| Compound | Symmetry | System | Method | Remark | Surface energy per unit area [J/m^2] |
|---|---|---|---|---|---|
| Sc₂NbZn | P4/mmm | (110) face, 6.5 Å film | rVV10 | doubtful: it includes the strain energy of another functional's geometry | 1.5 |
| SrPd₂Ga | P6₃/mmc | (10-10) face, 3.8 Å film | HSE06 | doubtful: it includes the strain energy of another functional's geometry | 1.2 |